Computed values

At the PBE level, TaNbV2O10 (space group Pm) shows a formation energy referenced to the P2/m phases of TaVO5 and NbVO5 of 0.265 meV/atom.
According to PBE, Zn substituting for Li in LiAg (space group R-3m) (1 in 16) has an a-axis length of 2.922 angstrom, a cell length c of 13.48 angstrom, a mean distance between the dopant and its 12 nearest neighbours of 2.838 angstrom and a lattice volume change on a per-atom basis of -0.324 %.
At the r2SCAN level, GeS2O6 (space group P21/c) shows a heat of formation of -1.36 eV atom⁻¹.
According to r2SCAN, Fe substituting for Be in NaBeAs (space group P63/mmc) (1 in 8) has an a-axis length of 3.859 angstrom, a cell length c of 8.936 angstrom, a mean distance between the dopant and its 3 nearest neighbours of 2.335 angstrom and a lattice volume change on a per-atom basis of 3.065 %.
At the PBE level, CuAg3Br4 (space group P-43m) (remark: doubtful) shows a mean clamped-ion dielectric constant of 5.807 and an isotropically averaged refractive index n(λ → ∞) of 2.410.
At the PBE+D3(BJ) level, the (10-10) surface plane of wurtzite GeC (hydrogen-terminated film, 14.1 Å thick) shows an electron affinity of 1.84 eV.
At the rSCAN level, a (0001)-oriented slab of La (~9 Å thick) (remark: doubtful: the average over energy may be far from the value at the Fermi level itself, and can even change the other way) shows a N(E) within ~0.2 eV of EF of 2.193 states/eV per atom.
According to PBE, the (100) surface of CoNiGe2 (space group Pmn21) (6.8 Å film) has a mean nearest-neighbour distance of 2.328 angstrom, a geometric slab thickness excluding atomic radii of 5.120 angstrom and a minimum atomic pair distance r_min of 2.310 angstrom.
At the r2SCAN level, a neutral W-on-Mo antisite (site 2 of 5) in W3Mo5N8 (space group Pm) (32-atom cell) shows a N(E) within ~0.4 eV of EF of 0.368 states/eV per atom.
According to rev-vdW-DF2, Ba2Ti2S5O (space group I4/mmm) has a N(E) within ~0.4 eV of EF of 0.260 states/eV per atom.
At the PBE level, a (110)-oriented slab of AlAs (~14 Å thick) shows an E_vac − E_VBM of 5.32 eV.
According to r²SCAN+rVV10, a gallium-on-silicon substitution (GaSi) in MoSi (space group P213, No. 198) (25% Ga-doped) (remark: doubtful: the average over energy may be far from the value at the Fermi level itself, and can even change the other way) has a N(E) within ~0.4 eV of EF of 0.526 states/eV per atom.
At the r2SCAN level, a (010)-oriented slab of ordered Hf0.5Zr0.5Si (thickness t ≈ 11 Å (ordered-cell indices), Ta substitution at the outermost Zr sites) shows a calculated bandgap energy of 0.00 eV.
At the vdW-DF-cx level, the (100) surface plane of tetragonal HfO2 (14.4 Å thick layer) shows an electron affinity of 1.98 eV. Experimentally, HfO2 (phase not stated) has an electron affinity of 2.5 eV.
According to PBE, Zn3CdMg2S6 (space group P3m1, No. 156) has an a-axis length of 3.961 angstrom and a cell length c of 19.51 angstrom.
At the PBE level, CdHgS2 (space group R3m) shows a calculated bandgap energy of 0.21 eV.
According to r2SCAN, ordered MgGe0.5Si0.5N2 (space group P21, No. 4) has a calculated largest Eg near the Fermi energy of 4.053 eV and a calculated HOMO-LUMO gap of 4.053 eV.
According to PBE, Zn3CaSe4 (space group Amm2, No. 38) has a volume of 27.7 Å^3/atom.
According to LDA, ordered Ta0.5Nb0.5S1.5Se0.5 (space group P3m1, No. 156) (remark: doubtful) has a N(E) within ~0.4 eV of EF of 0.663 states/eV per atom.
At the PBE+D3(BJ) level, a sheet of ScSbSeTe2 (space group R3m) (2 layers) (remark: doubtful) shows a N(E) within ~0.2 eV of EF of 0.207 states/eV per atom.
At the PBEsol level, a scandium-on-titanium substitution (ScTi) in ordered Hf0.5Ti0.5O2 (space group Pmc21, No. 26) (on 1 of 4 sublattice sites) shows an a-axis length of 3.913 angstrom, a cell length b of 9.207 angstrom, a cell length c of 6.318 angstrom, a mean distance between the dopant and its 5 nearest neighbours of 2.036 angstrom and a lattice volume change on a per-atom basis of 3.730 %.
At the PBEsol level, the (100) surface plane of Pb4AuCo (space group I422, No. 97) (13.8 Å thick layer) (remark: doubtful: it includes the strain energy of another functional's geometry) shows a specific surface energy of 0.49 J m⁻².
According to MACE-MPA-0 (machine-learned potential), ordered In0.6Ga0.4P0.6As0.4 (space group R3m, No. 160) has an incompressibility of 62 GPa.
At the PBEsol level, InGa4Al3SbAs7 (space group Pm) shows a formation energy referenced to the Pm phases of InGa4Al3As8 and InGa4Al3Sb8 of 20.21 meV/atom.
At the PBE+U level, the (100) surface plane of tetragonal rutile VO2 (9.1 Å thick layer) (remark: doubtful: it includes the strain energy of another functional's geometry) shows a specific surface energy of 0.67 J m⁻².
At the LDA level, a neutral Be vacancy (site 1 of 3) in MgBe3O4 (space group Cm) (32-atom cell) shows a calculated largest Eg near the Fermi energy of 4.514 eV and a calculated HOMO-LUMO gap of 0.077 eV.
At the PET-OMat-S (machine-learned potential) level, GaIn2AsP2 (space group Cc, No. 9) shows a volume of 25.4 Å^3/atom.
According to SevenNet-l3i5 (machine-learned potential), the (10-10) surface plane of AgHF2 (space group R-3m, No. 166) (7.8 Å thick layer) has a specific surface energy of 0.29 J m⁻².
At the PBE0@PBE level, the (100) surface plane of Ga2AlP3 (space group Cmc21, No. 36) (17.5 Å thick layer) shows an electron affinity of 3.25 eV.
According to SevenNet-0 (machine-learned potential), the (010) surface of Cd5SeTe4 (space group R3m) (6.9 Å film) has a specific surface energy of 0.19 J m⁻².
According to r2SCAN, an aluminum-on-zinc substitution (AlZn) (next to 4 S) in ordered ZnS0.8Se0.2 (space group I-4, No. 82) (on 1 of 15 sublattice sites) (remark: doubtful: it includes the strain energy of another functional's geometry) has an energy of substitution of 1.40 eV.
According to PBE, Pt substituting for Co in CsCl-type CoSi (space group Pm-3m) (25% Pt) has a total magnetic moment per cell of 1.237 Bohr magnetons and a maximum atom-resolved spin moment of 0.406 Bohr magnetons.